Calculated properties

| Compound | Symmetry | System | Functional | Plasma energy from the DMFT conductivity integrated up to 0.5 eV [eV] |
|---|---|---|---|---|
| HoFeB | P4/nmm | - | r²SCAN+DMFT at 600 K with a fixed double counting, paramagnetic, from the conductivity under 0.5 eV | 4.23 |
| Mn₅Co₆Ga | Cmmm | j: 1.3, double counting: fixed, bands: r2scan, kelvin: 600, wavelength: 5000 | r²SCAN+DMFT at 600 K with J = 1.3 eV and a fixed double counting, paramagnetic, from the conductivity under 0.5 eV | 3.72 |